Computed values

| crystal | space group | functional | result |
|---|---|---|---|
| CuZn2O3 (copper zinc oxide) | P-4m2 | r²SCAN | maximum atomic magnetic moment μ_max 0.59 μ_B; μ_0M_s 0.00 T; energy change from FM to the most stable non-FM ordering -42 meV per magnetic atom |
| AlHfVO6 (aluminum hafnium vanadium oxide) | Pna21 | r2SCAN+rVV10 | average volume per atom 9.7 A^3/atom |
| Ti2MnFeRuCu | P4/nmm | r²SCAN | formation energy per atom -0.36 eV per atom |
| CaScTe2 (calcium scandium telluride) | P63/mmc | r2SCAN+rVV10 | formation energy per atom -1.51 eV per atom |